First-principles data

alpha-MoB2 (P6/mmm) | GGA-PBEsol | lattice constant a 3.019 Å | lattice constant c 3.275 Å | density 7.555 g/cm³ | mean distance to the nearest neighbour 1.959 Å; vs measured: a = 3.05 Å (AlB2 (C32) type, boron-deficient, near 70 at.% B, X-ray diffraction), density 7.78 g/cm³ (hexagonal, theoretical density)